Calculated properties

crystal  symmetry  system  method  result
Ba5V5O14  P-3m1, no. 164  neutral vacant oxygen site  r2SCAN  M_tot(with vacancy) − M_tot(pristine) 0.00 Bohr magnetons
Bi3Ga5O12  Ia-3d, no. 230  sodium at an interstitial site  the study of a defect in HSE06 (with r2SCAN's lattice and size correction)  HSE06 donor ionization energy 0.98 eV; acceptor transition level of the defect above the valence band maximum (HSE06) 3.43 eV; deepest defect transition level measured from the nearer of the VBM and CBM (HSE06) 0.98 eV
Ca2Cu2Sn3  Cmcm, no. 63  -  r2SCAN  G 37 GPa; modulus of elasticity 93 GPa
Co21Sn2B6  Fm-3m  -  r2SCAN  cell volume per atom 10.0 Å³/atom